Calculated properties

## InHF2 [P4/mmm], -2.4% biaxial strain in the (001) plane, other dimensions held
PBEsol results
mean distance to the nearest neighbour: 1.944 Å
shortest distance from F to its first shell of neighbours: 2.050 Å
longest distance from F to its first shell of neighbours: 2.050 Å

## Si [C2/m], +3.6% uniaxial strain along [100], other dimensions held
PBEsol results
mean distance to the nearest neighbour: 2.356 Å
shortest distance from Si to its first shell of neighbours: 2.325 Å
longest distance from Si to its first shell of neighbours: 2.450 Å

## Ca6SiGeO2 [Imm2], +2.4% uniaxial strain along [100], other dimensions held
PBE results
mean distance to the nearest neighbour: 2.532 Å
shortest distance from Ge to its first shell of neighbours: 3.080 Å
longest distance from Ge to its first shell of neighbours: 3.637 Å

## BaCdAs2O7 [P-1], +3% biaxial strain in the (001) plane, other dimensions held
PBEsol results
mean distance to the nearest neighbour: 1.855 Å
shortest distance from As to its first shell of neighbours: 1.693 Å
longest distance from As to its first shell of neighbours: 1.795 Å